Computed values

PBEsol run on monoclinic Ag3AuSn [#8] finished: volume per atom = 18 Å^3/atom
r2SCAN+D3(BJ)-ATM run on rhombohedral Al4InP4Sb [#160], neutral antisite phosphorus on the indium sublattice, 40-atom supercell, elemental reference states finished: defect formation enthalpy ΔHf = 2.3 eV
PET-OMAD-S (machine-learned potential) run on cubic AuIn3 [#225] (remark: doubtful: the cell and its end members may not have kept one structure) finished: ΔH_mix from the Im-3m end members Au and In = -16.28 meV per atom
PBEsol run on tetragonal CuOPTh [#129] finished: DOS near EF (about ±0.2 eV) = 0.058 states/eV per atom
vdW-DF run on zinc-blende ZnS [F-43m], Re substituting for Zn, 1 in 16 (remark: doubtful: it includes the strain energy of another functional's geometry) finished: substitution energy = 4.9 eV
r2SCAN+D3(BJ) run on orthorhombic MoNbS8Ta2 [#25], neutral sulfur vacancy (next to 2 Nb and 1 Ta), 24-atom host supercell finished: avg. 1NN radial relaxation around the defect (+ outward, − inward) = 0.184 angstrom, displacement d_max of the most displaced host atom = 0.424 angstrom
r2SCAN run on tetragonal MgScY2 [#99], neutral antisite magnesium on the scandium sublattice, 32-atom supercell, elemental reference states finished: defect formation enthalpy ΔHf = -0.1 eV
r2SCAN run on rhombohedral ordered Rb2Se0.5Te0.5(11-20) surface [#166], film thickness 5.8 Å finished: surface energy σ = 0.2 J m⁻²
r2SCAN+rVV10 run on Mg2MnCl6 [C2/m] finished: net spin moment = 0.6 μB per atom
SevenNet-0 (machine-learned potential) run on tetragonal CuGa3Nd [#107] finished: ΔHf = -0.5 eV/atom
r2SCAN run on orthorhombic RuV4W(100) surface [#65], film thickness 6.3 Å finished: DOS near EF (about ±0.2 eV) = 1.153 states/eV per atom
r2SCAN-L run on ZnO [Pnma], (100) surface, 8.5 Å film (remark: doubtful: it includes the strain energy of another functional's geometry) finished: surface energy σ = 0.8 J m⁻²
HISS run on tetragonal ordered ZnSe0.2Te0.8(100) surface [#119], film thickness 4.2 Å finished: ionization potential = 6.2 eV
vdW-DF2 run on monoclinic BrI2La(010) surface [#11], film thickness 11.4 Å finished: electron affinity = 4.3 eV
HSE06 run on tetragonal CoFeTa4 [#97] finished: DOS near EF (about ±0.4 eV) = 0.682 states/eV per atom
HSE06 run on orthorhombic CaSnZn(001) surface [#62], film thickness 15.9 Å finished: computed VBM–CBM gap = 0.0 eV
r2SCAN run on orthorhombic Ge2Ni3 [#51] finished: DOS near EF (about ±0.2 eV) = 0.499 states/eV per atom
PBEsol run on monoclinic AlIn2P3(010) surface [#8], film thickness 18.3 Å finished: electron affinity = 4.3 eV
r2SCAN run on tetragonal AsLa2Te(110) surface [#123], film thickness 12.5 Å finished: work function = 2.8 eV
r2SCAN run on orthorhombic AlIn5P6 [#25], neutral antisite aluminum on the phosphorus sublattice (site 3 of 4), 24-atom host supercell (remark: doubtful: the moment doesn't fit the electron count, so bands are partly filled on this k-mesh) finished: net μ_spin per cell = 1.229 Bohr magnetons, maximum atom-resolved spin moment = 0.100 Bohr magnetons
r2SCAN-L run on monoclinic ordered WSe0.5Te1.5 [#6] (remark: doubtful: it includes the strain energy of another functional's geometry) finished: ΔHf = -0.2 eV/atom
LDA run on InGaAl6N8 [P3m1], Si substituting for Al (site 5 of 6), 16.7% Si (remark: doubtful) finished: computed largest gap near EF = 0.625 eV
r2SCAN run on monoclinic AlIn2N4Sc [#10], substitutional germanium impurity at the aluminum site, 1 in every 4 substituted finished: substitution energy = 3.7 eV
HSE06 run on triclinic AgCl6Sn2Tl [#1], neutral tin vacancy (6-fold site), 30-atom supercell, elemental reference states (remark: doubtful: it includes the strain energy of another functional's geometry) finished: defect formation enthalpy ΔHf = 1.2 eV
PBEsol run on Sr2SnO4 [P42/ncm], Fe substituting for Sn, 1 in 4 finished: substitution energy = 1.7 eV
HSE06 run on cubic Cr6GaGe [#200] finished: DOS near EF (about ±0.4 eV) = 0.554 states/eV per atom
r2SCAN+SOC run on tetragonal CaIn5Pd [#123], substitutional tin impurity at the indium site (11-fold site), 1 in every 20 substituted finished: DOS near EF (about ±0.4 eV) = 0.360 states/eV per atom
HSE06 run on HfZrW2C4 [C2/m], (010) surface, 6.3 Å film (remark: doubtful) finished: DOS near EF (about ±0.2 eV) = 0.376 states/eV per atom
PBEsol run on MgFePd6 [P4/mmm], Ag substituting for Mg, 1 in 4 finished: DOS near EF (about ±0.4 eV) = 0.886 states/eV per atom, spin polarization P close to the Fermi level = -14.81 %, maximum atom-resolved spin moment = 3.243 Bohr magnetons
WC run on monoclinic Sc6SeTe2 [#12], neutral scandium vacancy (next to 2 Se), 27-atom host supercell finished: DOS near EF (about ±0.4 eV) = 0.914 states/eV per atom
PET-MAD-S 1.6 (machine-learned potential) run on rhombohedral Al2In3PSb4 [#160] finished: ΔHf = -0.3 eV/atom
MACE-MPA-0 (machine-learned potential) run on hexagonal perovskite Cl3CoRb(11-20) surface [#194], film thickness 10.4 Å finished: surface energy σ = 0.2 J m⁻²